According to dielectric-dependent PBE0, a-HfMgO<sub>3</sub> deposited on GaN (remark: a learned potential made the glass) has a calculated insulator gap of 6.17 eV.
At the dielectric-dependent PBE0 level, a-Si<sub>0.8</sub>Zr<sub>0.2</sub>O<sub>2</sub> deposited on GaN (remark: a learned potential made the glass) shows a calculated insulator gap of 8.98 eV.
According to dielectric-dependent PBE0, a-Hf<sub>2</sub>La<sub>2</sub>O<sub>7</sub> deposited on GaN (remark: a learned potential made the glass) has a calculated insulator gap of 5.77 eV.
According to dielectric-dependent PBE0, amorphous Al0.7Si0.3N1.1 on GaN (remark: a learned potential made the glass) has a calculated insulator gap of 4.21 eV.
According to dielectric-dependent PBE0, a-Si<sub>0.6</sub>Sr<sub>0.4</sub>O<sub>1.6</sub> deposited on GaN (remark: a learned potential made the glass) has a calculated insulator gap of 7.72 eV.
According to dielectric-dependent PBE0, amorphous Si2Ta2O9 on GaN (remark: a learned potential made the glass) has a calculated insulator gap of 6.76 eV.
At the dielectric-dependent PBE0 level, amorphous Si0.8B0.2O1.9 on GaN (remark: a learned potential made the glass) shows a calculated insulator gap of 10.1 eV.
According to dielectric-dependent PBE0, a-Lu<sub>0.6</sub>P<sub>0.4</sub>O<sub>1.16</sub>N<sub>0.5</sub> deposited on 4H-SiC (remark: a learned potential made the glass) has a calculated insulator gap of 5.73 eV.